Si, native Si interstitial paired with a substitutional Sn impurity, charge +1, spin 1/2, about Cs symmetry, nucleus: Si with 4 Si at 2.38 to 2.39 Å, 2.77 Å from the atom with the most spin
functional: PBEsol on HSE06 geometries
remark: this charge is never the stable one
spin density integrated over the atom's Voronoi cell: 0.016 electrons